1. tetragonal polymorph of Hf0.5Zr0.5O2 (P42/nmc), clamped to the polar phase's (101) plane at -2% biaxial strain, in its own lowest orientation, one quasi-random Hf16Zr16O64 cell: r2SCAN (remark: the same calculation in r2SCAN+rVV10 missed its lab check) energy relative to the polar orthorhombic Pca2_1 film 55.8 meV per formula unit
2. non-crystalline In–Ga–Zn oxide with [In]:[Ga]:[Zn] = 2:1:3, O atom (bonded to 2 In and 2 Zn; 3.22 Å from the defect) at an O vacancy (charge +2; the missing O was bonded to 3 In and 1 Zn; nearest metals In at 2.3 Å, In at 2.3 Å, In at 2.4 Å, Zn at 2.8 Å and Zn at 3.3 Å): r2SCAN (remark: such values missed their lab check; a learned potential made the glass; the sign means little, as η is near 1) ¹⁷O quadrupolar coupling constant C_Q 1.16 MHz, η_Q 0.97
3. orthorhombic Hf0.5Zr0.5O2(100) slab supported on non-crystalline SiO2, Hf atom (bonded to 6 O at 2.04 to 2.21 Å; 2.1 Å from the defect's centre; 4.0 Å into the orthorhombic Hf0.5Zr0.5O2 from the interface) at an O vacancy (charge 0; 4.5 Å into the orthorhombic Hf0.5Zr0.5O2 from the interface) in a stack: HSE06 ΔSCF (remark: atoms' shifts narrowly missed their lab check; one small model of the interface; the alloy is an ordered stand-in; the frozen core made Hf's shifts 21% too large in test molecules) XPS binding-energy shift of Hf 4f from the same atom's defect-free value -0.58 eV
4. Al(acac)(CH3)2(a) = Al(acac)(CH3)(a) + CH3(a) on Rh(100), acac: acetylacetonate: harmonic transition-state theory on r2SCAN+rVV10//rev-vdW-DF2 (remark: the same calculation in rev-vdW-DF2 missed its lab check on barriers) log₁₀ of the forward rate constant k_f (s⁻¹) at 200 °C 12.6, log₁₀ of the forward rate constant k_f (s⁻¹) at 300 °C 12.5, log₁₀ of the forward rate constant k_f (s⁻¹) at 400 °C 12.5, log₁₀(k_−1/s⁻¹), reverse step, per site with θ = 1 for each reacting adsorbate, T = 300 °C 5.8, log10 of the probability of reaction per surface impingement from the gas at 300 °C 0.0
5. gaseous SiF(OMe)2, name: fluorodimethoxosilicon: G0W0@ωB97X-D3(BJ)//ωB97X-D3(BJ) (remark: not checked against measurements) binding energy of occupied level 7, counted from the highest, with levels of like energy grouped 15.2 eV, binding energy of occupied level 8, counted from the highest, with levels of like energy grouped 15.5 eV, binding energy of occupied level 9, counted from the highest, with levels of like energy grouped 15.6 eV, binding energy of occupied level 10, counted from the highest, with levels of like energy grouped 16.0 eV, binding energy of occupied level 11, counted from the highest, with levels of like energy grouped 16.2 eV, binding energy of occupied level 12, counted from the highest, with levels of like energy grouped 16.4 eV
6. Ge–Si oxidation reaction between HO2⁻ and the Ge(OH)F2–SiH3 molecular cluster model of SiGe in aqueous solution, 3 further explicit waters, etchant at 1 mol/L, multistep oxidation: ωB97M-V/SMD//B3LYP-D4 (remark: this method missed its lab check; ωB97M-V's barriers for Ge and SiGe are far above those from measured etch rates) Gibbs free energy barrier at 25 °C (largest rise from the reactants or any preceding minimum, including off-path minima) 84.5 kJ/mol, log10 of the per-bond transition state theory rate in s⁻¹ at 25 °C in 1 M etchant -2.0
7. gas-phase reaction (C5H5)Rh(CH2CHCHCH2) + CH3SH → Rh(CH2CHCHCH2)(CH3S) + cyclopentadiene: PW6B95-D3(BJ)//ωB97X-D3(BJ) (remark: the same calculation in ωB97M-V missed its lab check on transition metals' reaction enthalpies) ΔH_rxn at 298 K 124.3 kJ/mol
8. wurtzite GaN (P63mc), Mn on Ga's site next to a vacancy of N, net spin 4 μB at charge +1 and 5 μB at charge 0, in a metastable form at charge +1: HISS (remark: the carrier changes its orbital on the way; from an extrapolated curve; such barriers missed their lab check, and real ones can be far lower) E_b,p (classical, CC diagram, q = 0 before capture) 0.04 eV
9. reaction acac* → CH3CCHC(CH3)O* + O* on Al/Cu-terminated θ-CuAl2(101), acac: acetylacetonate: harmonic transition-state theory on RPBE//rev-vdW-DF2 (remark: the surface itself rearranges) log₁₀(k_−1/s⁻¹), reverse step, per site with θ = 1 for each reacting adsorbate, T = 300 °C 5.5
10. interstitial O near the interface of amorphous Al2O3 on amorphous SiO2, 5.5 Å into the amorphous Al2O3 from interface 2, bonded to 1 O at charge +2, bonded to 2 Al at charge -2: r2SCAN (remark: one site in one model; shallow levels aren't counted; includes a wider rearrangement of the stack; the defect moves or rebonds away from this site; its depth differs with its charge) stable charge state at the VBM of amorphous Al2O3 1 e, stable charge q with the Fermi energy at the amorphous Al2O3 conduction-band edge -2 e
11. a-Ga-Zn-O (cation ratio Ga:Zn = 1:2), Ga atom (bonded to 5 O; to 4 O without the defect; 3.44 Å from the defect) at interstitial H (charge -1; as a hydroxyl; nearest metals Zn at 2.4 Å, Zn at 2.5 Å, Zn at 2.6 Å, Zn at 2.6 Å and Ga at 3.2 Å): r2SCAN (remark: not checked against measurements; a learned potential made the glass; metals trap two of the electrons, and in HSE06 such forms are almost never as stable as charge +1; includes a lasting rearrangement of the glass; without the cell's charged background, about 0.2 eV higher per unit of positive charge; with the core hole its sign may differ) Ga 1s binding energy shift without final-state effects, relative to the Ga average in the defect-free film -0.40 eV, initial-state Ga 1s core-level binding energy shift relative to the same atom in the defect-free structure -0.21 eV
12. the reaction NH2* → NH* + H* on Mo(321) precovered with 14.4 NH per nm², 1.11 nm² cell: optB88-vdW//rev-vdW-DF2 (remark: the same calculation in rev-vdW-DF2 missed its lab check on clean surfaces' barriers; the barrier may be too high, as the path starts above the reactants' lowest state; the layer rearranges into a higher form than its reference, and a lower one may exist; the search may have missed a lower arrangement of the layer) activation energy (E_a) relative to the adsorbed reactant state 1.78 eV, E_TS − E(separately adsorbed products) 1.65 eV, coverage-induced shift of the transition-state energy from its clean-surface value, both relative to the gas phase 1.08 eV
13. SiO2 on the polar faces of Al0.25Ga0.75N, N atom (bonded to 1 Si at 1.78 Å, 1 Al at 1.99 Å and 2 Ga at 2.01 to 2.02 Å; bonded to the added Si; 1.3 Å into the Al0.25Ga0.75N from the interface at the metal face (0001) of Al0.25Ga0.75N) at a Ga dangling bond (backed by three N) with Si in place of the Ga (charge +1; spin moment 1 μB; 0.8 Å into the Al0.25Ga0.75N from the interface at the metal face (0001) of Al0.25Ga0.75N) in a stack: PBEsol ΔSCF on HSE06 geometries (remark: atoms' shifts narrowly missed their lab check; one small model of the interface; the mean of any spin-split line) shift in the nitrogen 1s core-electron binding energy from its mean inside the pristine Al0.25Ga0.75N 0.90 eV
14. 1T-HfS2 (P-3m1), interstitial Ru: DD-RSH-CAM (remark: a lower state may be missing; less sure for a partly filled d or f shell; this method missed its lab check) E(2+/0) - E_VBM 1.71 eV, E_CBM - E(2+/0) 0.35 eV
15. amorphous Ga-Zn oxide (Ga:Zn = 1:1), O atom (bonded to 2 Ga and 2 Zn; 3.73 Å from the defect) at an O vacancy holding one H (charge -1; as H on metal; the missing O was bonded to 1 Ga and 3 Zn; nearest metals Zn at 1.7 Å, Zn at 1.9 Å, Ga at 2.2 Å, Zn at 2.6 Å and Ga at 3.2 Å): LAK on r2SCAN geometries (remark: such values missed their lab check; a learned potential made the glass; metals trap two of the electrons) ¹⁷O quadrupolar coupling constant C_Q 2.33 MHz
16. zinc-blende SiC (3C, F-43m) with 3.12% Mn substitution on the C sublattice (1.5×10²¹ dopants/cm³), periodic array of neutral dopants, at the undoped r2SCAN lattice, site symmetry m, no spin-orbit coupling: HSE06 on r2SCAN geometries (remark: not checked against measurements; another form is close in energy, and other methods may prefer it) calculated mean energy of the second-lowest minority-spin Mn d level in the gap (above the valence band edge) 1.56 eV, calculated bottom of the second-lowest minority-spin Mn d level in the gap (above the valence band edge) 1.21 eV, calculated top of the second-lowest minority-spin Mn d level in the gap (above the valence band edge) 1.87 eV, filling of the second-lowest minority-spin Mn d level in the gap 100 %, share on Mn of the second-lowest minority-spin Mn d level in the gap 61 %